DFT results

FeO₄Rh₂ (space group I4₁/amd) was studied in r2SCAN+U, where its formation energy equals -1.15 eV per atom.
MgB16N16 (space group R3m) was studied in DFT-r2SCAN, where its formation energy equals -1.20 eV per atom.
Within DFT-r2SCAN, As₄Si₂₇ (space group I4̄3m) is found to have a formation energy of -0.01 eV per atom.
Within r2SCAN+rVV10, BaTeS3 (space group P21/m) is found to have a formation energy of -1.08 eV per atom.